PBE run on cubic LaAlO3 in Pm-3m, +1.12% shear strain between [001] and [110] finished: strain energy per atom = 0.630 meV per atom, shear stress = 1.689 GPa
PBE run on anatase O2Ti in I41/amd, at 12 GPa finished: ε(0) = 44.5 [measured: O2Ti (anatase, I41/amd) at ambient pressure: static permittivity = 31]
PBEsol run on TiIrCo2Si4 (titanium iridium cobalt silicide) in Pm, at 12 GPa finished: lattice parameter a = 5.014 angstrom, b lattice parameter = 3.631 angstrom, c-axis length = 5.603 angstrom, ρ_calc = 8.330 g/cc, mean nearest-neighbour (NN) spacing = 2.372 angstrom, shortest Ti–neighbor distance in the first coordination shell = 2.454 angstrom
SevenNet-0 (machine-learned potential) run on I2MgO2Pb in Pmm2 (remark: doubtful: it includes the strain energy of another functional's geometry) finished: E_form = -1.19 eV/atom
PBEsol run on KAg2Cl3 (potassium silver chloride) in Immm finished: volume per atom = 23.0 Å^3/atom
PET-OMAD-S (machine-learned potential) run on BiCuOTe in P4/nmm, +3% uniaxial strain along [001] finished: strain energy per atom = 3.664 meV per atom, σ_uniaxial (tensile > 0) = 2.209 GPa
PBE run on Ge2SiTi3 in P63/mmc finished: E_form = -0.45 eV/atom
PBEsol run on CdAlGaS4 (cadmium aluminum gallium sulfide) in I-4, -3% biaxial strain in the (110) plane finished: average electron effective mass = 0.25 m₀